Calculated properties

r2SCAN+rVV10 predicts that the (010) surface of beta-SeO2 in Pmc21 (ending in O over SeO, from the bulk band edges) has a VBM depth below vacuum of 8.7 eV.

DFT-r2SCAN predicts that the cubic quadruple perovskite BiMn$_7$O$_{12}$ (110) surface (terminated by 2 O, with Mn$_4$O beneath) has an E$_{vac}$ − E$_F$ of 5.3 eV.

DFT-r2SCAN gives the (101) surface of DyAuAl in Pnma (ending in Dy2Au over Al) a perpendicular relaxation of the outermost dysprosium atoms away from the slab's central plane of -0.12 Å and a perpendicular relaxation of the outermost gold atoms away from the slab's central plane of -0.34 Å.

DFT-r2SCAN gives the Ca$_5$Pd$_2$In (101) surface in I4/mcm (terminated by a half-occupied layer of Ca, with Ca and Pd beneath) an E$_{vac}$ − E$_F$ of 2.7 eV.

DFT-r2SCAN predicts that the HoWB$_4$ (100) surface in Pbam (terminated by B (out of HoWB), with B, HoW (out of HoWB) and B beneath) (remark: 4f levels left out) has an isotropic surface stress f (tensile positive) of 1.2 N/m.

DD-RSH-CAM gives a N-on-O substitution (N$_{\mathrm{O}}$) in double perovskite Sr$_2$AlNbO$_6$ an ε(+/0) − E$_v$ of 2.16 eV, an E$_c$ − ε(+/0) of 3.57 eV, an ε(0/-) − E$_v$ of 2.34 eV and an E$_c$ − ε(0/-) of 3.39 eV.

r2SCAN+rVV10 predicts that a randomly mixed alloy of Pt$_{0.85}$Mo$_{0.15}$Se$_2$ in P$\bar{3}$m1 has a volume of 22 Å³/atom.

r2SCAN+rVV10 gives the K$_3$BAs$_2$ (001) surface in C2/c (K-terminated, with As beneath) a surface energy of 0.3 J/m^2.

r2SCAN with HSE06 band edges gives a vanadium-site vacancy (v$_{\mathrm{V}}$) in CaBi$_6$V$_4$O$_{20}$ in P$\bar{1}$ (2i site at (0.06, 0.27, 0.76)) a number of unpaired electrons (q = +3) of 0.00, a number of unpaired electrons (q = +2) of 1, a number of unpaired electrons (q = +1) of 0.00, a number of unpaired electrons (q = -1) of 2 and a number of unpaired electrons (q = -5) of 0.00.

DFT-r2SCAN predicts that a randomly mixed alloy of CoRuMnSn in Fm$\bar{3}$m has a volume of 14 Å³/atom.

r2SCAN with HSE06 band edges gives interstitial Cu (Cu$_{\mathrm{i}}$) in ordered PbZr$_{0.5}$Ti$_{0.5}$O$_3$ in R3m (remark: further charges may be stable) an ε(3+/2+) − E$_v$ of 0.87 eV, an E$_c$ − ε(3+/2+) of 3.02 eV, an ε(2+/+) − E$_v$ of 1.89 eV, an E$_c$ − ε(2+/+) of 1.99 eV, an ε(+/-) − E$_v$ of 3.57 eV and an E$_c$ − ε(+/-) of 0.31 eV.

DFT-HSE06 gives a Te-site vacancy (V$_{\mathrm{Te}}$) in Ga$_2$Te$_5$ in Cc (Wyckoff position 4a (0.0, 0.24, 0.73)) (remark: further charges may be stable) an ε(2+/0) − E$_v$ of 0.09 eV and an E$_c$ − ε(2+/0) of 1.15 eV.

DFT-HSE06 gives B on Si's site next to B on Si's site in beta-Si3N4 in P63/m (remark: the host may rearrange around B_Si–B_Si(+1); the host may rearrange around B_Si–B_Si(0)) an ε(+/0) − E$_v$ of 0.52 eV and an E$_c$ − ε(+/0) of 5.25 eV.

DFT-HSE06 gives an Ag-site vacancy (V$_{\mathrm{Ag}}$) in ordered AgGaTe$_{1.5}$Se$_{0.5}$ in C2 an ε(0/-) − E$_v$ of 0.03 eV and an E$_c$ − ε(0/-) of 1.23 eV.

r2SCAN with HSE06 band edges predicts that a Pb-on-Bi substitution (Pb$_{\mathrm{Bi}}$) in BiTa$_7$O$_{19}$ in P$\bar{6}$c2 (at the defect's most favorable μ limit) (remark: further charges may be stable) has a defect formation energy of the -1 charge state for E$_F$ at the valence band edge of 2.29 eV.

r2SCAN with HSE06 band edges predicts that a N-on-O substitution (N$_{\mathrm{O}}$) in ordered Ba$_{0.8}$Sr$_{0.2}$O in I4/m (Wyckoff position 2b at (0, 0, 0.5)) has a ZPL position for hole capture by a center of charge -1 of 2.25 eV, a relaxation energy for hole capture in charge state -1 of 0.79 eV, an average phonon energy for hole capture in charge state -1 of 34 meV, a lower bound on the Huang–Rhys factor S for hole capture in charge state -1 of 22.9, a classical hole capture barrier (q = -1) of 0.68 eV and a photoluminescence peak energy for radiative recombination of a valence-band hole with the defect in charge state -1 of 1.47 eV.

DFT-HSE06 gives an Y-on-Sn substitution next to a F-on-O substitution (Y$_{\mathrm{Sn}}$–F$_{\mathrm{O}}$) in alpha-SnO (remark: F_O–Y_Sn(0) has rearranged away from the named sites) a net magnetic moment of the defect with charge 0 of 0 μ_B.

DFT-r2SCAN gives the YScN$_2$ (100) surface in P4/mmm (terminated by a half-occupied layer of YN, with ScN beneath, from the bulk band edges) a VBM depth below vacuum of 2.8 eV.

r2SCAN with HSE06 band edges predicts that Ruddlesden-Popper K$_3$Zn$_2$F$_7$ (remark: only lower bounds) has an E$_C$ − E$_F$ at the n-type dopability limit of 1.26 eV.

r2SCAN with HSE06 band edges predicts that a Mg antisite on the Ga site (Mg$_{\mathrm{Ga}}$) in AgMg$_2$GaS$_4$ in I$\bar{4}$2m (at the defect's most favorable μ limit) (remark: further charges may be stable) has a ΔH$_f$ (E$_F$ = E$_{VBM}$ + E$_g$/2) of 0.39 eV.

DFT-r2SCAN predicts that the (001) surface of orthorhombic LaYO3 in Pnma (ending in 2 O over O, from the bulk band edges) has an electron affinity (EA) of 0.6 eV.

DFT-r2SCAN predicts that the (20-1) surface of β-Ga2O3 in C2/m (ending in half a plane of Ga over 2 O) has a perpendicular relaxation of the outermost gallium atoms away from the slab's central plane of -1.26 Å.

DFT-HSE06 gives the (110) surface of TaRuSb in F-43m (ending in TaRuSb over TaRuSb, from the bulk band edges) an electron affinity (EA) of 3.3 eV.

r2SCAN+rVV10 predicts that the (001) surface of Ag3SnSe2S2 in C2 (ending in Ag over Se and, on the other side, ending in Se over Ag) has a surface energy averaged over both terminations of 0.44 J/m^2 and an average tensile surface stress (τ$_{11}$ + τ$_{22}$)/2 of 0.2 N/m.